{"compound": "LiSrSF", "space_group": "P4/nmm, no. 129", "method": "HSEsol", "calculated direct gap Eg^dir [eV]": 4.60, "ρ [g/cm^3]": 3.57, "E_hull (compound itself excluded from the hull) [meV/atom]": 40}
{"compound": "Si2O3ClF", "space_group": "P3", "method": "vdW-DF-cx", "enthalpy of formation [eV/atom]": -2.62}